We ran DFT (r2SCAN) on Pt$_4$Bi$_3$SbAs$_4$ [#146] and found that its density is 11.81 g/cm³, its mean distance to the nearest neighbour is 2.593 Å, its lattice constant a is 8.941 Å, its lattice constant c is 11.15 Å, its mean distance from Sb to its 4 nearest neighbours is 2.680 Å and its mean distance from Bi to its 4 nearest neighbours is 2.748 Å.

We ran hybrid DFT (HSE06) on Ta$_2$Ru [#139] and found that its calculated band gap is 0.00 eV.

When a (001)-oriented LaRhGe surface [#12] (15.6 Å thick layer) is calculated with hybrid DFT (HSE06), the calculated band gap is 0.00 eV.

When alpha-TeVO$_4$ is calculated with optPBE-vdW, the magnetic moment is 0.17 μB per atom.

When a Cd-for-Ga substitution (CdGa) (5-fold site) in CaNiGa$_6$ [#123] (1/24 substitution) is calculated with DFT (r2SCAN), the lattice constant a is 4.190 Å, the lattice constant c is 8.144 Å, the mean distance from the doped site to its 5 nearest neighbours is 2.634 Å and the change in volume per atom is 1.287 %.

We ran DFT (r2SCAN) on Mg substituting for Bi (4-fold site) in LaPdBi2 [C2/m] (1 in 16) and found that its substitution energy is 0.24 eV.

When MnPdAl$_2$ [#123] is calculated with TM, the density of states within about 0.2 eV of the Fermi level is 0.382 states/eV per atom, the mean Fermi velocity is 5.073 10⁵ m/s, the spin polarisation near the Fermi level is -37.96 % and the largest spin moment on one atom is 2.173 μB.

We ran hybrid DFT (HSE06) on a (001)-oriented K$_2$TlBr$_3$ surface [#71] (7.0 Å thick layer) and found that its surface energy is 0.23 J/m².

When a Bi-for-Sn substitution (BiSn) (site 2 of 3) in Sn$_3$PtS$_3$Se$_5$ [#156] (1/9 substitution) is calculated with SevenNet-l3i5 (machine-learned potential) (remark: doubtful: it includes the strain energy of another functional's geometry), the substitution energy is 0.60 eV.

When a (11-20)-oriented InAl$_3$N$_2$As$_2$ surface [#156] (3.6 Å thick layer) is calculated with HSE12s, the calculated band gap is 2.81 eV.

We ran hybrid DFT (HSE06) on an In-for-Sc substitution (InSc) in ScZrTe [#129] (1/8 substitution) and found that its substitution energy is 2.60 eV.

We ran MACE-MPA-0 (machine-learned potential) on ScZr$_3$S [#221] and found that its bulk modulus is 98 GPa.

We ran HISS on a (11-20)-oriented Sr$_2$CuGa surface [#160] (4.3 Å thick layer) (remark: doubtful: it includes the strain energy of another functional's geometry) and found that its surface energy is 0.61 J/m².

We ran BEEF-vdW on a (100)-oriented Cd$_5$S$_2$Se$_3$ surface [#44] (8.5 Å thick layer) (remark: doubtful: it includes the strain energy of another functional's geometry) and found that its surface energy is 0.35 J/m².

We ran r2SCAN-L on neutral antisite Hf on the Ir sublattice (HfIr) in HfIrAl$_5$ [#123] (cell size N$_{atoms}$ = 56) and found that its density of states within about 0.4 eV of the Fermi level is 0.368 states/eV per atom.

When a Ni-for-Mn substitution (NiMn) in CaMn$_4$Al$_8$ [#139] (12.5% Ni-doped) is calculated with DFT (r2SCAN) (remark: doubtful: the cells may be in different spin or electronic states, so their differences needn't come from the stated change), the mean distance from the doped site to its 10 nearest neighbours is 2.603 Å.

When neutral antisite Mn on the Al sublattice (MnAl) in MnAu$_5$Al [#123] (cell size N$_{atoms}$ = 28) is calculated with DFT (r2SCAN), the density of states within about 0.4 eV of the Fermi level is 0.314 states/eV per atom, the spin polarisation near the Fermi level is 0.63 %, the net spin moment of the cell is 4.112 μB and the largest spin moment on one atom is 4.510 μB.

When a (11-20)-oriented La$_2$Pt$_3$NiIn$_2$ surface [#156] (11.4 Å thick layer) is calculated with HISS, the calculated band gap is 0.00 eV.

When ZnIn$_2$SSe$_3$ [#1] is calculated with DD-r2SCANH, the calculated widest gap near the Fermi level is 2.446 eV and the calculated gap between filled and empty levels is 2.446 eV.

We ran DFT (r2SCAN) on FrAu$_3$Se$_2$ [#12] and found that its shear modulus (Hill average) is 5.19 GPa, its Young's modulus (Hill average) is 13.71 GPa, its Poisson's ratio (Hill average) is 0.321, its longitudinal speed of sound in a polycrystal is 1.536 km/s, its transverse speed of sound in a polycrystal is 0.789 km/s and its elastic Debye temperature is 82.64 K.

We ran DFT (PBEsol) on Pt$_7$SbS$_8$ [#5] (pair in the close arrangement) and found that its interaction energy of the pair (negative for attraction) is -0.904 eV.

When Sc$_5$Co$_4$Ga [#123] is calculated with hybrid DFT (HSE06), the calculated band gap is 0.00 eV.

When a Bi-for-W substitution (BiW) in Nb$_4$WC$_2$N$_3$ [#187] (1/4 substitution) is calculated with SCAN+rVV10 (remark: doubtful: it includes the strain energy of another functional's geometry), the substitution energy is 6.61 eV.

We ran hybrid DFT (HSE06) on CaGa$_2$As$_2$O$_7$ [#155] and found that its electron effective mass is 1.52 electron masses.